Simulation summary

* TiN (space group Fm-3m, cubic), brittle cleavage along a (100) sheet of Cl solutes occupying N lattice sites, 2.79 Cl per nm² or 1 per 4 primitive cells of the plane, neutral cell, cut between atomic planes 2.12 Å apart, with Ti and N outermost on both sides: r2SCAN+rVV10 on r2SCAN geometries (remark: not checked against measurements) change in the rigid work of separation per Cl atom (from the pure crystal's) -1.49 eV, peak traction (in rigid separation, estimated at r2SCAN's peak opening) 28.1 GPa, relative change in the peak traction (from the pure crystal's, estimated at r2SCAN's peak opening) -17.2 %